DFT results

compound, space group, method, remark, result
AgCa₂GeSi₂, Fmmm, r2SCAN meta-GGA, "metallic, and in good metals electrons carry most of the heat", B/G ratio 1.43; longitudinal acoustic velocity 5.60 km/s; S-wave velocity VS 3.37 km/s; mean sound velocity vm 3.72 km/s; Debye temperature θD 396 K; lower limit of lattice thermal conductivity 0.88 W m⁻¹ K⁻¹
Cs5AgPoO2, P4/mmm, r2SCAN+rVV10, -, E_form -1.1 eV per atom
O₁₁P₂Re₂, Pnma, HSE06 hybrid DFT, -, calculated E_gap 2.0 eV
CsO₈S₂V, P-3, r2SCAN+U, -, elastic constant C11 73.6 GPa; elastic constant C12 9.8 GPa; elastic constant C13 18.5 GPa; elastic constant C33 36.8 GPa; elastic constant C44 22.6 GPa; elastic constant C14 -3.2 GPa